Calculations on Sr2Mg2BiSb (I4mm) (1 + 1 superlattice) with r2SCAN yield a volume of 30.5 Å³/atom.